formula, space group, system, functional, result, lab value
PbSc2Te3Se, R3m, -, r2SCAN, E_f -1.20 eV atom⁻¹, -
BeCrP2O7, P2_1, temperature: 600, HSE06, "Γ_4ph/Γ_total of heat-carrying modes (600 K, BTE, HSE06) 37.9 %; MFP below which phonons contribute 50% of κ_lat at 600 K (HSE06, BTE) 13.5 nm", -
SmPd4Au4, I4/mmm, -, r2SCAN, "line resistivity at 8 nm linewidth and 300 K (square cross-section, r2SCAN) 20.1 μΩ cm", -
Hf4Zr2Mo2ON, I4/mmm, -, r2SCAN, bulk modulus K 173 GPa, -
Cs2LiVO4, I-4, -, r2SCAN, E_f -2.41 eV atom⁻¹, -
Ag3Ge5As2P4, I-42m, -, r2SCAN, atomic volume 20.6 Å3/atom, -
Ta3Ir4In2Sb3, P-43m, -, r²SCAN+rVV10, shear modulus G 69 GPa; Young's modulus 183 GPa, -
Hg2CdZnSeS3, P1, -, r²SCAN+rVV10, E_f -0.52 eV atom⁻¹, -
MgBeGeSiN4, Pc, -, DD-r²SCANH with spin-orbit coupling, "smallest vertical gap relative to the band gap E_g, both from DD-r2SCANH 0.05 eV", -
TaMo3, Immm, spin-orbit: if heavy, "the Boltzmann equation for a metal (on r²SCAN's electron-phonon coupling, with PBEsol's spin-orbit correction)", "resistivity due to phonon scattering at 300 K, calculated with the r2SCAN functional and any correction for spin-orbit interaction 5.01 μΩ cm; ρ_ph(300 K) along the best-conducting direction (r2SCAN, SOC-corrected where applicable) 4.48 μΩ cm; r2SCAN electrical resistivity anisotropy ratio (max/min, including any SOC correction) 1.38; r2SCAN electron mean free path at 300 K, including any spin-orbit correction 19.7 nm; electron Drude lifetime τ_D at T = 300 K from r2SCAN, with spin–orbit correction if any 20.1 fs; r2SCAN resistivity of a square wire of width 8 nm at 300 K, including any spin-orbit correction 14.1 μΩ cm", -
WMoO4, Cmmm, -, r²SCAN+U, shear modulus G 100 GPa; Young's modulus 262 GPa, -
Sc3TiTa, Pnma, -, r2SCAN, atomic volume 21.6 Å3/atom, -
TlAsS2, Cc, -, HSE06, computed band gap 1.63 eV, "TlAsS2 (lorandite, P21/c): band gap = 1.8 eV"
NbS2, R-3m, -, rev-vdW-DF2, mass per unit volume 4.50 g/cc; E_compound − E_competing phases 41 meV atom⁻¹; total DOS at the Fermi energy 0.61 per eV per atom, NbS2 (phase not stated): density = 4.4 g/cm³
CaTm3HO2F6, P2_1/m, -, r2SCAN, mass per unit volume 6.86 g/cc, -
Mg2ZnSbAs, P3m1, temperature: 300, "Boltzmann equation in PET-MAD, on a structure that the potential relaxed and DFT didn't", "relative coherence contribution to the lattice thermal conductivity at 300 K (BTE, machine-learned potential) 12.89 %; proportion of heat-carrying phonon scattering due to 4-phonon interactions at 300 K (Peierls-Boltzmann equation, machine-learning force field) 10.6 %; MLIP-BTE mean free path Λ_50 at 50% thermal conductivity accumulation at 300 K 6.7 nm; MLIP lattice thermal conductivity in the a direction at 300 K from the phonon BTE 1.35 W m-1 K-1; lattice contribution to the thermal conductivity along b at 300 K (Boltzmann transport, ML interatomic potential) 1.35 W m-1 K-1; lattice thermal conductivity along the c axis at 300 K (BTE, MLIP) 1.00 W m-1 K-1", -
Zr3C2N, P-3m1, spin-orbit: if heavy, r2SCAN, "r2SCAN resistivity of a square wire of width 8 nm at 300 K, including any spin-orbit correction 28.0 μΩ cm", -
Ca2Pt3O8, R-3m, temperature: 300, Boltzmann equation in the hybrid HSE06, "average lattice thermal conductivity at 300 K from the Boltzmann transport equation (HSE06) 29.76 W m-1 K-1; lattice thermal conductivity along the least conductive direction at 300 K (BTE, HSE06) 16.27 W m-1 K-1; HSE06 Boltzmann-transport lattice thermal conductivity anisotropy (highest/lowest direction) at 300 K 2.24; average phonon broadening relative to mode frequency at 300 K from the BTE with the HSE06 hybrid functional 0.61 %; coherence fraction κ_C/κ_L at 300 K (HSE06, BTE) 0.72 %", -
YMo(BO3)2, R-3, -, r2SCAN, E_compound − E_competing phases 52 meV atom⁻¹, -
HfZr3O8, P-43m, -, r2SCAN, atomic volume 11.1 Å3/atom, -
BaGeSe2, Cc, (010) surface, r²SCAN+rVV10, ionization energy 3.88 eV, -
CoGeTe(100), P2_1/c, non-spin-polarized, r²SCAN+rVV10, ionization energy 5.00 eV, -
KSe3, C2, -, HSE06, computed band gap 1.17 eV, -
CsAsO3, P-42_1c, -, DD-r²SCANH with spin-orbit coupling, computed band gap 7.77 eV, -